BaCaN4 (space group C2)
functional: TPSS
N(E) within ~0.4 eV of EF: 0.472 states/eV per atom

LaYRu2Ge2Si4 (space group Amm2)
functional: HISS
N(E) within ~0.4 eV of EF: 0.285 states/eV per atom
Γ-point frequency of the computational cell's topmost phonon branch: 452.9 1/cm

ordered W0.5Mo0.5Al5 (space group P312)
functional: SG4
N(E) within ~0.4 eV of EF: 0.183 states/eV per atom

Ag2InSnSb2 (space group Cm)
functional: r²SCAN-L
remark: doubtful: the k-mesh, or the interpolation on it, may be too coarse
N(E) within ~0.4 eV of EF: 0.436 states/eV per atom